Computed values

Task: estimate the PBEsol+DMFT result for cubic MnCo₂Ge (space group Fm3̄m) (-4.5% biaxial (001) strain at constant perpendicular cell length).
Answer: largest screened d-shell local moment in the paramagnetic phase 3.178 Bohr magnetons and maximum equal-time d-shell moment 3.399 Bohr magnetons

Q: What does PBEsol+DMFT give for D022 TiAl₃?
A: The largest screened d-shell local moment in the paramagnetic phase is 0.152 Bohr magnetons, the maximum equal-time d-shell moment is 1.669 Bohr magnetons and the quasiparticle mass enhancement factor m*/m_b is 1.137.

Q: What does PBEsol+DMFT give for InMnGaF6 (space group P312) (-3% biaxial strain in the (0001) plane)?
A: The largest screened d-shell local moment in the paramagnetic phase is 4.914 Bohr magnetons and the maximum equal-time d-shell moment is 4.923 Bohr magnetons.

Q: What does PBEsol+DMFT give for monoclinic Ti₆Al₃CN₂ (space group C2/m)?
A: The largest screened d-shell local moment in the paramagnetic phase is 0.109 Bohr magnetons, the maximum equal-time d-shell moment is 1.555 Bohr magnetons and the quasiparticle mass enhancement factor m*/m_b is 1.190.

Task: estimate the PBEsol+DMFT result for tetragonal YNi₂Si₂ (space group I4/mmm).
Answer: largest screened d-shell local moment in the paramagnetic phase 0.062 Bohr magnetons, maximum equal-time d-shell moment 0.985 Bohr magnetons and quasiparticle mass enhancement factor m*/m_b 1.174

Q: What does PBEsol+DMFT give for cubic CrAg₃S₄ (space group P4̄3m) (using the CrAg₃Se₄ cell parameters)?
A: The largest screened d-shell local moment in the paramagnetic phase is 1.470 Bohr magnetons, the maximum equal-time d-shell moment is 2.272 Bohr magnetons and the quasiparticle mass enhancement factor m*/m_b is 2.165.

Task: estimate the PBEsol+DMFT result for tetragonal Hf₂Co (space group I4/mcm).
Answer: largest screened d-shell local moment in the paramagnetic phase 0.137 Bohr magnetons, maximum equal-time d-shell moment 1.433 Bohr magnetons and quasiparticle mass enhancement factor m*/m_b 1.119

Task: estimate the PBEsol+DMFT result for cubic Fe₂Pt (space group Fd3̄m).
Answer: largest screened d-shell local moment in the paramagnetic phase 1.983 Bohr magnetons and maximum equal-time d-shell moment 2.449 Bohr magnetons

Q: What does PBEsol+DMFT give for monoclinic Ta₂NbCN₂ (space group Pm)?
A: The largest screened d-shell local moment in the paramagnetic phase is 0.058 Bohr magnetons, the maximum equal-time d-shell moment is 1.606 Bohr magnetons and the quasiparticle mass enhancement factor m*/m_b is 1.020.

Q: What does PBEsol+DMFT give for tetragonal CrFe₂ZnN (space group P4/mmm)?
A: The largest screened d-shell local moment in the paramagnetic phase is 1.590 Bohr magnetons, the maximum equal-time d-shell moment is 2.543 Bohr magnetons and the quasiparticle mass enhancement factor m*/m_b is 3.470.

Task: estimate the PBEsol+DMFT result for orthorhombic CaNiS₂ (space group Cmcm).
Answer: largest screened d-shell local moment in the paramagnetic phase 0.151 Bohr magnetons, maximum equal-time d-shell moment 0.956 Bohr magnetons and quasiparticle mass enhancement factor m*/m_b 1.409

Q: What does PBEsol+DMFT give for cubic RhSbSe (space group P2₁3) (P = 10 GPa)?
A: The largest screened d-shell local moment in the paramagnetic phase is 0.000 Bohr magnetons and the maximum equal-time d-shell moment is 1.143 Bohr magnetons.

Task: estimate the PBEsol+DMFT result for gamma'-MoC (space group P6₃/mmc).
Answer: largest screened d-shell local moment in the paramagnetic phase 0.116 Bohr magnetons, maximum equal-time d-shell moment 1.727 Bohr magnetons and quasiparticle mass enhancement factor m*/m_b 1.092

Q: What does PBEsol+DMFT give for Y2Ni4Ge2SbAs (space group Amm2)?
A: The largest screened d-shell local moment in the paramagnetic phase is 0.041 Bohr magnetons, the maximum equal-time d-shell moment is 0.956 Bohr magnetons and the quasiparticle mass enhancement factor m*/m_b is 1.158.

Task: estimate the PBEsol+DMFT result for corundum V2O3 (space group R-3c) (-1% biaxial strain in the (10-10) plane).
Answer: largest screened d-shell local moment in the paramagnetic phase 1.069 Bohr magnetons, maximum equal-time d-shell moment 1.878 Bohr magnetons and quasiparticle mass enhancement factor m*/m_b 2.992

Q: What does PBEsol+DMFT give for orthorhombic TaW₃Ru₂ (space group Cmm2)?
A: The largest screened d-shell local moment in the paramagnetic phase is 0.262 Bohr magnetons, the maximum equal-time d-shell moment is 1.589 Bohr magnetons and the quasiparticle mass enhancement factor m*/m_b is 1.227.

Task: estimate the PBEsol+DMFT result for orthorhombic Nb₃W₂Mo (space group Amm2).
Answer: largest screened d-shell local moment in the paramagnetic phase 0.043 Bohr magnetons, maximum equal-time d-shell moment 1.746 Bohr magnetons and quasiparticle mass enhancement factor m*/m_b 1.065

Task: estimate the PBEsol+DMFT result for FeAgO4 (space group I-4) (on the lattice of RuAgO4).
Answer: largest screened d-shell local moment in the paramagnetic phase 0.941 Bohr magnetons and maximum equal-time d-shell moment 1.945 Bohr magnetons

Q: What does PBEsol+DMFT give for tetragonal HfCoGa₅ (space group P4/mmm)?
A: The largest screened d-shell local moment in the paramagnetic phase is 0.074 Bohr magnetons, the maximum equal-time d-shell moment is 1.336 Bohr magnetons and the quasiparticle mass enhancement factor m*/m_b is 1.094.

Q: What does PBEsol+DMFT give for tetragonal ZrCoNiSi₂ (space group I4̄m2) (uniaxial strain ∥ [001]: +1%)?
A: The largest screened d-shell local moment in the paramagnetic phase is 0.381 Bohr magnetons, the maximum equal-time d-shell moment is 1.381 Bohr magnetons and the quasiparticle mass enhancement factor m*/m_b is 1.462.

Q: What does PBEsol+DMFT give for alpha-NiS?
A: The largest screened d-shell local moment in the paramagnetic phase is 0.183 Bohr magnetons, the maximum equal-time d-shell moment is 1.086 Bohr magnetons and the quasiparticle mass enhancement factor m*/m_b is 1.462.

Q: What does PBEsol+DMFT give for cubic RhSb (space group P2₁3)?
A: The largest screened d-shell local moment in the paramagnetic phase is 0.000 Bohr magnetons, the maximum equal-time d-shell moment is 1.140 Bohr magnetons and the quasiparticle mass enhancement factor m*/m_b is 1.080.

Task: estimate the PBEsol+DMFT result for tetragonal W₂Co₆Al₃Cu (space group I4mm).
Answer: largest screened d-shell local moment in the paramagnetic phase 0.203 Bohr magnetons, maximum equal-time d-shell moment 1.445 Bohr magnetons and quasiparticle mass enhancement factor m*/m_b 1.375

Q: What does PBEsol+DMFT give for orthorhombic ZrMnFeP₂ (space group F222)?
A: The largest screened d-shell local moment in the paramagnetic phase is 0.216 Bohr magnetons, the maximum equal-time d-shell moment is 1.808 Bohr magnetons and the quasiparticle mass enhancement factor m*/m_b is 1.238.

Q: What does PBEsol+DMFT give for orthorhombic VSi₂ (space group Fddd)?
A: The largest screened d-shell local moment in the paramagnetic phase is 0.174 Bohr magnetons, the maximum equal-time d-shell moment is 1.832 Bohr magnetons and the quasiparticle mass enhancement factor m*/m_b is 1.194.

Q: What does PBEsol+DMFT give for TiPtSSe3 (space group Pm) (-0.75% biaxial strain in the (100) plane)?
A: The largest screened d-shell local moment in the paramagnetic phase is 0.000 Bohr magnetons and the maximum equal-time d-shell moment is 1.484 Bohr magnetons.

Q: What does PBEsol+DMFT give for Ti2ZnAl3 (space group P63/mmc) (on the lattice of Sc2ZnAl3)?
A: The largest screened d-shell local moment in the paramagnetic phase is 0.351 Bohr magnetons, the maximum equal-time d-shell moment is 1.709 Bohr magnetons and the quasiparticle mass enhancement factor m*/m_b is 1.325.

Q: What does PBEsol+DMFT give for A15 V3Sn (space group Pm-3n) (-1.5% uniaxial strain along [110])?
A: The largest screened d-shell local moment in the paramagnetic phase is 0.401 Bohr magnetons, the maximum equal-time d-shell moment is 1.962 Bohr magnetons and the quasiparticle mass enhancement factor m*/m_b is 1.422.

Q: What does PBEsol+DMFT give for trigonal TiVInC (space group P3̄m1)?
A: The largest screened d-shell local moment in the paramagnetic phase is 0.224 Bohr magnetons, the maximum equal-time d-shell moment is 1.829 Bohr magnetons and the quasiparticle mass enhancement factor m*/m_b is 1.237.

Task: estimate the PBEsol+DMFT result for CoV (space group Pm-3m).
Answer: largest screened d-shell local moment in the paramagnetic phase 0.819 Bohr magnetons, maximum equal-time d-shell moment 1.987 Bohr magnetons and quasiparticle mass enhancement factor m*/m_b 2.232

Q: What does PBEsol+DMFT give for tetragonal FeMn₂Pt (space group P4/mmm)?
A: The largest screened d-shell local moment in the paramagnetic phase is 1.952 Bohr magnetons, the maximum equal-time d-shell moment is 2.738 Bohr magnetons and the quasiparticle mass enhancement factor m*/m_b is 3.894.

Q: What does PBEsol+DMFT give for PdAu2InSb (space group P3m1)?
A: The largest screened d-shell local moment in the paramagnetic phase is 0.013 Bohr magnetons, the maximum equal-time d-shell moment is 0.677 Bohr magnetons and the quasiparticle mass enhancement factor m*/m_b is 1.005.